DFT results

A substitutional Ge dopant (6-fold site) in alpha-rhombohedral B (1 out of 48) was studied in PBEsol, where its substitution energy equals 4.3 eV.
A substitutional Hg impurity at the Au site in monoclinic AuCoS2 [P2/c] (1 out of 8) was studied in PET-MAD-S 1.6+D3(BJ) (machine-learned potential), where its substitution energy equals 0.1 eV.